DFT results

compound, space group, case, functional, remark, energy of substitution [eV]
LiNbO3-type MgTiO3, R3c, "Ge substituting for Ti, 1 in 8", HSE, doubtful: it includes the strain energy of another functional's geometry, 4.74
intermetallic CrPd9Ag2, "P4/mmm, tetragonal", "Cr-site Ti, 1 out of 4", BEEF-vdW, not the ground state; doubtful: it includes the strain energy of another functional's geometry, -2.51
Ti3Si, Cmcm, "As substituting for Si, 1 in 8", GGA-PBEsol, -, -0.29
vanadium selenide V5Se4, "I4/m, tetragonal", "vanadium-site Lu (12-fold site), 1 out of 15", r²SCAN+SOC, doubtful: it includes the strain energy of another functional's geometry, 1.11
intermetallic Ta2NiAl3, "R-3m, rhombohedral", "Al-site Si, 1 out of 12", PET-OMAD-S (machine-learned potential), -, -0.48
titanium aluminum nitride Ti2AlN, "P63/mmc, hexagonal", "Ti-site Sb, 1 out of 16", HSE, doubtful: it includes the strain energy of another functional's geometry, 4.83
BaMnGa2Ge, P2/m, "In substituting for Ga, 1 in 12", PET-OMat-S (machine-learned potential), -, 0.43
orthorhombic perovskite calcium titanium oxide, -, "Ca-site In, 1 out of 8", DFT-LDA, doubtful: it includes the strain energy of another functional's geometry, 5.00
WC-type tantalum mononitride, -, "Ta-site Mo, 1 out of 18", MS1, doubtful: it includes the strain energy of another functional's geometry, 1.55
inverse perovskite rubidium auride oxide, -, "Au-site Ag, 1 out of 7", PET-OMat-S (machine-learned potential), -, 0.76
ilmenite-type CuVO3, "R-3, rhombohedral", "vanadium-site Sr, 1 out of 8", rMS-RPBEl, doubtful: it includes the strain energy of another functional's geometry, 1.61
intermetallic La3Y2Sn3, "P63/mcm, hexagonal", "Sn-site In, 1 out of 12", HSE, doubtful: it includes the strain energy of another functional's geometry, 0.93
wolframite-type scandium tantalate, -, "Ta-site Hf, 1 out of 4", GGA-PBEsol, -, 1.26
intermetallic Nb2WMo4, "R3m, rhombohedral", "Mo-site vanadium (next to 4 Mo and 4 Nb), 1 out of 16", GGA-PBEsol, -, 0.01
Ba3CaNi, R-3m, "Fe substituting for Ni, 1 in 7", r²SCAN, -, 1.30
Cr3Si, Pm-3n, "Fe substituting for Si, 1 in 8", r²SCAN, -, 2.10
SrLaFeSnO6, "Pc, monoclinic", "Fe-site Mn, 1 out of 4", r²SCAN, not the ground state, -0.92
Sc2AsSb, P63/mmc, "Te substituting for Sb, 1 in 8", r²SCAN, -, -0.95
hafnium zirconium sulfide Hf4ZrS10, "P-3m1, trigonal", "Hf-site In (site 2 of 2), 1 out of 12", DFT-LDA, doubtful: it includes the strain energy of another functional's geometry, 4.62
YSc3In2N6, C2, "Si substituting for N (site 1 of 3), 1 in 18", MS-PBEl, doubtful: it includes the strain energy of another functional's geometry, 5.22
Sr2PtNSb, "P4/mmm, tetragonal", "Sr-site Ca, 1 out of 12", PET-MAD-S 1.6 (machine-learned potential), -, 0.09
HfZr2S4Se2, "P3m1, trigonal", "Hf-site vanadium, 1 out of 4", HSE06+D3(BJ), doubtful: it includes the strain energy of another functional's geometry, 2.74
In5P3S3, "Pm, monoclinic", "In-site Zn (next to 1 P and 3 S), 1 out of 15", GGA-PBEsol, -, 0.73
intermetallic LaIr4Zn8, "C2/m, monoclinic", "Zn-site Hg (next to 4 Ir and 6 Zn), 1 out of 16", PET-MAD-S 1.6 (machine-learned potential), -, 1.08